DFT results

When PbSnCd2Sb4 (I-4) is calculated with DFT-LDA, the E_form is 0.06 eV/atom.